| crystal | space group | case | functional | remark | result | expt. |
|---|---|---|---|---|---|---|
| Zr2Mo2C3Si | P6_3mc | - | r²SCAN+D3(BJ)-ATM | - | near-Fermi-level density of states (DOS, window half-width ≈ 0.4 eV) 0.361 states/eV per atom | - |
| wurtzite LiBr | - | - | HSEsol | - | theoretical maximum gap around the Fermi energy 6.023 eV; theoretical occupied-unoccupied gap 6.023 eV | LiBr (rock salt, Fm-3m): band gap = 7.6 eV (mostly low-temperature values) |
| Hf3W3C5N | P31m | - | DFT-r2SCAN | - | atomic volume 11.4 Å³ per atom | - |
| 2H-WTe2 | P63/mmc | - | AM05 | doubtful: it includes the strain energy of another functional's geometry | E_form -0.04 eV per atom | WTe2 (Pmn21): formation enthalpy = -38 kJ/mol (single crystal, 298.15 K, fluorine combustion calorimetry) |
| WMoSTe3 | P3m1 | neutral molybdenum vacancy (VMo), simulation box of 24 atoms | DFT-PBE | doubtful | cell spin magnetic moment 0.000 μ_B | - |
| Ba2TiNbO6 | P4/mmm | - | DFT-PBE | - | ρ 6.249 g/cm3; mean nearest-neighbour distance 2.207 Å; unit-cell edge length a 5.765 Å; c lattice constant 4.088 Å; mean Ba–neighbor distance (12 nearest neighbors) 2.885 Å | - |
| Cs2LiAgCl4 | P4mm | - | PBE+D3(BJ) | - | atomic volume 30.3 Å³ per atom | - |
| NbWO4 | - | (100) thin film, thickness ≈ 11 Å, indexed as {110} in the underlying tetragonal cell | DFT-r2SCAN | - | near-Fermi-level density of states (DOS, window half-width ≈ 0.2 eV) 0.476 states/eV per atom | - |
| AgAl | I4_1/amd | (001) face, slab thickness = 8.4 Å | WC | doubtful: it includes the strain energy of another functional's geometry | γ_surf 1.18 J/m^2 | - |
| ordered AgBr0.75Cl0.25 | P-43m | - | GFN1-xTB (tight binding) | - | harmonic mean of the directional hole effective masses 1.270 m₀; VRH shear modulus G 5.26 GPa; Hill-averaged Young's modulus 15.07 GPa; highest Γ-point phonon frequency of the simulation cell 194.9 cm^-1; alloy formation enthalpy from the F-43m parent compounds AgBr and AgCl -7.057 meV per atom; Poisson's ratio νH in the Hill approximation 0.433 | - |
| In4AlP4As | Cm | - | DFT-PBEsol | - | E_form -0.26 eV per atom | - |
| WSSe | P-3m1 | sheet, 1 layer | HSE06@PBE | doubtful | ionization energy 5.95 eV | - |
| cubic Ag3PO4 | - | neutral phosphorus vacancy (VP), 32-atom supercell, referenced to the pure elements | DFT-PBEsol | - | defect formation energy 11.77 eV | - |
| SrPtSi | P2_13 | - | WC | - | theoretical energy gap 0.00 eV | - |
| Al2PAs | Pm | Te substituting for As (site 2 of 3), 1 in 6 | DFT-PBE | - | unit-cell edge length a 6.915 Å; lattice constant b 3.993 Å; c lattice constant 9.771 Å; avg. dopant–NN distance (4 neighbors) 2.695 Å; change in cell volume per atom 1.480 % | - |
| InGaAlAs3 | Cm | (010) face, slab thickness = 8.2 Å | HSE06@PBE | - | conduction band minimum below the vacuum level 3.71 eV | - |
| PtCoGeSi | P4mm | (110) face, slab thickness = 9.3 Å | DFT-PBEsol | - | near-Fermi-level density of states (DOS, window half-width ≈ 0.2 eV) 0.670 states/eV per atom | - |
| Janus SnSSe | P3m1 | sheet, 2 layers | PBE+D3(BJ) | - | cleavage energy 0.36 J/m^2 | - |
| Al3As2Sb | I-4m2 | - | DFT-r2SCAN | - | unit-cell edge length a 4.134 Å; c lattice constant 17.53 Å; ρ 3.908 g/cm3; mean nearest-neighbour distance 2.509 Å; mean Sb–neighbor distance (4 nearest neighbors) 2.626 Å | - |
| antifluorite K2O | - | fluorine incorporated on the oxygen sublattice (FO), sublattice concentration 1/8 | PBE0 | doubtful: the moment doesn't fit the electron count, so bands are partly filled on this k-mesh | theoretical maximum gap around the Fermi energy 2.340 eV; theoretical occupied-unoccupied gap 0.000 eV; cell spin magnetic moment 0.750 μ_B; largest atomic spin magnetic moment 0.011 μ_B | - |
| YAlO3 | - | (11-20) thin film, thickness t ≈ 11 Å (ordered-cell indices), Se substitution at the outermost O sites | revTPSS | - | ionization energy 7.11 eV | - |
| Ti3SnS8 | P-3m1 | neutral sulfur self-interstitial (S_i), 36-atom supercell, referenced to the pure elements | r²SCAN+rVV10 | doubtful: it includes the strain energy of another functional's geometry | defect formation energy 1.69 eV | - |
| KYS2 | R-3m | (11-20) surface, 8.1 Å film | SCAN | - | ionization energy 4.91 eV | - |
| ordered AlAs0.5Sb0.5 | R3m | neutral antimony vacancy (VSb), simulation box of 28 atoms | DFT-PBE | - | cell spin magnetic moment 0.917 μ_B; largest atomic spin magnetic moment 0.046 μ_B | - |